Simulation summary

Crystal & Symmetry & Functional & Mass density [g/cm³] \\
\hline
tetragonal Ba-Ag-In-Sn compound Ba2AgIn4Sn3 & P-4m2 & r²SCAN & 6.55 \\
triclinic C12H8O3S & P-1 & r2SCAN+rVV10 & 1.63 \\